## Pt5HgP (space group P4/mmm)
r2SCAN meta-GGA results
field gradient Vzz (Hg): 5.56 ×10²¹ V/m²
field gradient's asymmetry (Hg): 0.00
quadrupole coupling size (Hg): 52.1 MHz
highest NQR line (Hg): 26.0 MHz

## La2IrPdZn (space group P4/nmm)
r2SCAN meta-GGA results
field gradient Vzz (Ir): 12.9 ×10²¹ V/m²
field gradient's asymmetry (Ir): 0.00
quadrupole coupling size (Ir): 255 MHz
highest NQR line (Ir): 127 MHz

## Li4CuOsO6 (space group C2)
r²SCAN+U results
field gradient Vzz (Os): -14.9 ×10²¹ V/m²
field gradient's asymmetry (Os): 0.11

## rhombohedral PdAuBi6 (space group R-3)
r²SCAN+rVV10 results
field gradient Vzz (Pd): 1.16 ×10²¹ V/m²
quadrupole coupling size (Pd): 18.6 MHz
highest NQR line (Pd): 5.57 MHz
field gradient Vzz (Au): 10.8 ×10²¹ V/m²
field gradient's asymmetry (Au): 0.00